Simulation summary

| formula | space group | case | expt. | method | remark | result |
|---|---|---|---|---|---|---|
| gamma-InSe | R3m, no. 160 | Pd at the Se position (PdSe) (site 1 of 2), with 7.14% palladium | undoped InSe (γ, R3m): band gap = 1.29 eV | HSE06 | - | calculated maximum gap around the Fermi energy 1.452 eV; calculated energy of the lowest unoccupied state relative to the highest occupied state 1.452 eV |
| UFeGe | P21/m | Si substituting for Ge (3-fold site), 1 in 8 | - | PBEsol | - | density of states within about 0.4 eV of the Fermi energy 1.480 states/eV per atom; DOS spin polarization near E_F 30.55 %; cell spin magnetic moment 6.604 μB; highest spin magnetic moment among all atomic sites 1.369 μB |
| Mn7P4 | P-6m2, no. 187 | neutral Mn vacancy (VMn) (11-fold site), 33-atom host supercell | - | PBEsol | - | mean outward relaxation of the nearest neighbours around the defect -0.030 Å; largest displacement magnitude among host-lattice atoms 0.095 Å |
| Ba4Ca4ZnCd3 | Cm | - | - | vdW-DF-C09 | doubtful: it includes the strain energy of another functional's geometry | formation energy referenced to the Cmcm phases of BaCaZn and BaCaCd 3.603 meV per atom |